We ran r2SCAN on monoclinic silver chromium oxide (Ag₂CrO₅) (C2/c, #15) and found that its C44 is 15.1 GPa, its C55 is 34.2 GPa, its C66 is 14.8 GPa, its C15 is -28.9 GPa, its C25 is -10.3 GPa and its C35 is -7.7 GPa.